DFT results

Crystal	Method	Remark	Hirshfeld charge on the Ru in the product [e]
the gas-phase oxidative addition Ru(CH2CHCHCH2)(CO)2 + H2O → RuH(CH2CHCHCH2)(OH)(CO)2	ωB97X-D3(BJ)	a species has a lower, rearranged form	0.33